First-principles data

[r2SCAN-D4//rev-vdW-DF2] sublimation 1/2 Ti2(C5Me5)2F6(s) → TiC10F3H15(g), molecular solid crystallizing in P21/c, primitive cell containing 6 formula units (remark: the same calculation in rev-vdW-DF2 missed its lab check on differences between like compounds): electronic sublimation energy (no vibrational corrections) = 101.5 kJ mol⁻¹, ΔH_subl at 298 K (est., static energy less 2RT) = 96.6 kJ mol⁻¹
[r2SCAN+rVV10] β-Si3N4(0001) surface with 6.0 NH2/nm² and 6.0 NH/nm², reaction N-H* + Ti(OMe)4 → N-Ti(OMe)3* + MeOH (first ligand exchange), cell area 1.50 nm²: ΔZPE (adsorbed reactants → transition state) = -0.14 eV, ZPE contribution to the barrier height measured from the separated reactants = -0.09 eV, ZPE contribution to the adsorption energy of the intact reactant = 0.05 eV, zero-point energy correction to the reaction energy (separated reactants to separated products) = -0.03 eV
[HSE06+D3(BJ)//r2SCAN+rVV10] Au/MgO(100) (single adatom, bare surface) (remark: the same calculation in r2SCAN+rVV10 missed its lab check on metal adatoms): energy of adsorption from the free atom (negative for stable adsorption) = -1.156 eV
[HISS] ordered Hf0.5Zr0.5O2 (Pc), Sb_Hf, total magnetic moment 1 μB for q = -2 and 0 μB for q = -3, metastable configuration at q = -2 (remark: one charge is never the lowest (negative U); the same atoms are lower as another defect; the host also self-traps holes; such values missed their lab check): E_em^vert (h⁺ capture, initial q = -3) = 4.07 eV, vertical excitation energy from the VBM to the defect level, initial charge state -2 = 6.46 eV
[LAK ΔSCF on r2SCAN geometries] amorphous gallium-zinc oxide (1:5 Ga:Zn), Zn atom (neighbours O at 1.91, 1.95 and 2.02 Å; H at 1.78 Å; nearest metal Zn at 2.95 Å; 1.78 Å from the defect) at an O vacancy holding two H (charge 0; as two H on metals; the missing O was bonded to 4 Zn; nearest metals Zn at 1.6 Å, Zn at 2.1 Å, Zn at 2.1 Å, Zn at 2.7 Å and Zn at 3.5 Å) (remark: not checked against measurements; a learned potential made the glass; includes a lasting rearrangement of the glass): Zn 2p core-level shift (CLS) from the mean Zn binding energy in the pristine film = 0.24 eV
[r2SCAN meta-GGA] amorphous gallium-zinc oxide (1:2 Ga:Zn), O atom (of a hydroxyl; neighbours Ga at 1.92 Å (which has 4 O), Zn at 2.12 Å (4 O), Zn at 2.34 Å (5 O); H at 0.974 Å; 0.97 Å from the defect) at interstitial H (charge -1; as a hydroxyl; nearest metals Zn at 2.5 Å, Ga at 2.5 Å, Zn at 2.6 Å, Zn at 2.7 Å and Zn at 3.0 Å) (remark: not checked against measurements; a learned potential made the glass; metals trap two of the electrons, and in HSE06 such forms are almost never as stable as charge +1; includes a lasting rearrangement of the glass; without the cell's charged background, about 0.2 eV higher per unit of positive charge; with the core hole its sign may differ): ΔE_B(O 1s, initial state) with respect to the pristine-film O average = 0.98 eV, O 1s binding energy shift in the initial-state approximation, relative to the same atom without the defect = 1.29 eV
[rev-vdW-DF2] solid La(thd)3(bipy), molecular crystal, space group P-1, 2 formula units per primitive cell, hypothetical packing copied from the Dy analogue: La-O bond length (avg.) = 2.457 angstrom, La-N bond length (avg.) = 2.737 angstrom, shortest intermolecular H···H distance = 2.04 angstrom, closest intermolecular C···H contact = 2.75 angstrom, closest intermolecular O···H contact = 2.53 angstrom, closest intermolecular La···C contact = 4.26 angstrom
[r2SCAN+rVV10] supported Nb_6 cluster on bare GaAs(110), unreacted on the surface (remark: this method missed its lab check; an atom lies within the surface; a larger cell may hold a lower, longer shape; rests on an intact structure that is metastable against reacting with the surface; the flat form isn't level): flat-lying to heaped or upright conversion energy = -1.44 eV
[r2SCAN+rVV10] isolated W adatom on Cu(111) with 25% Mo in the top layer (remark: this method missed its lab check on metal adatoms; the adatom is metastable, as it's lower once it enters or rearranges the surface; the adatom is partly embedded, or the surface buckles under it; the added element's arrangement is assumed): energy of adsorption from the free atom (negative for stable adsorption) = -4.867 eV
[r2SCAN+rVV10//rev-vdW-DF2] the reaction Zn(C2H5)2* → Zn(C2H5)* + C2H5* on Mo(110) precovered with 2.3 acac per nm², 1.75 nm² cell, acac: acetylacetonate (remark: the same calculation in rev-vdW-DF2 missed its lab check on clean surfaces' barriers; the layer has a lower arrangement that the search missed; the clean surface's cell may differ in width): change in transition-state energy from the clean surface, with both energies relative to the gas = 0.63 eV
[HSE06 on r2SCAN geometries] amorphous InGaZnO4, In atom (neighbours O at 2.02, 2.07, 2.08 and 2.18 Å; nearest metal Ga at 2.98 Å; 1.85 Å from the defect) at an O vacancy with one H 4.1 Å away (charge 0; as H on metal; the missing O was bonded to 2 In, 1 Ga and 1 Zn; the metals nearest to the vacant site are In at 1.9 Å, In at 2.1 Å, Zn at 2.2 Å, Ga at 3.3 Å and Ga at 3.4 Å) (remark: not checked against measurements; a learned potential made the glass; it may ionize in a larger cell; this method's Ga and In couplings were 30 to 70% too small in two measured radicals; the isotropic part lacks core polarization; this form is never the stable one in HSE06): ¹¹⁵In hyperfine tensor average (A_xx + A_yy + A_zz)/3 = 402 MHz, smallest-magnitude eigenvalue of the In-115 hyperfine matrix = 373 MHz, intermediate-magnitude principal value of the ¹¹⁵In hyperfine tensor = 377 MHz, largest-magnitude principal value of the ¹¹⁵In hyperfine tensor = 455 MHz
[rev-vdW-DF2//r2SCAN+rVV10] hydroxylated monoclinic HfO2(-111), with 2.3 terminal OH and 2.3 bridging OH per nm², etch step *Hf + *OH + HF(g) + HF(g) → *Hf-F + HF(g) + H2O(g) (HF turning OH into H2O, with a second HF as the proton's relay), 1.31 nm² cell (remark: not checked against measurements; a better way to the gas may need less; no saddle was found): overall energy barrier, desorption included (largest energy rise from any state to any later state) = 2.17 eV
[ωB97M-V/SMD//B3LYP-D4] the first intermediate in the aqueous cleavage of the Hf-O bond of Hf(OH)F2-OHf(OH)3 (a cluster model of HfO2) by H2O2 (keeping its O-O bond), 3 further explicit waters, etchant at 1 mol/L, a path on which the metal first binds the new group; at this point: with the bond whole and a new group other than water on the metal: WBI(Hf–O_leaving) = 0.48, IAO partial charge of the central Hf = 1.82 e, IAO atomic charge on the departing O atom = -0.82 e
[optB88-vdW//rev-vdW-DF2] Al(CH3CH(CH2)CH3)(acac) adsorbed on Al/Cu-terminated θ-CuAl2(101), acac: acetylacetonate (remark: the same calculation in rev-vdW-DF2 missed its lab check): formation energy relative to Al(s), CH4(g), H2O(g) and H2(g) = 4.06 eV
[r2SCAN on HSE06 geometries] rutile titania (P42/mnm), Re_Ti, charge 0, spin 3/2, about D2h symmetry, nucleus: Ti with 6 O at 1.93 to 1.99 Å, 3.57 Å from the atom with the most spin, mean of 4 alike: net spin within the atom's Voronoi cell = 0.039 electrons
[PBEsol ΔSCF on r2SCAN+rVV10 geometries] low-cristobalite SiO2 (101) facet terminated by single silanols at 4.9/nm², O atom (in C3NiO3; bonded to C; one of 3 alike) of the adsorbed product of the step Ni(CO)4 → Ni(CO)3* + CO, 0.61 nm⁻² coverage (remark: its lab check passed, but had no case like this; the product may have lower forms): E_B(O 1s) (adsorbate-free surface E_vac = 0, calibrated to one experimental line) = 539.22 eV, E_B(O 1s) − E_B(substrate O 1s) = 1.28 eV